Simulation summary

ordered YSc₁.₅In₀.₅N₃ (Pmmm), In-site Cd, sublattice concentration 1/4 by r2SCAN → substitution energy 1.3 eV
Nb₂Mn₃Rh (P6₃/mmc), neutral missing Mn atom, 36-atom supercell, elemental reference states by r2SCAN+rVV10 → formation energy 2.3 eV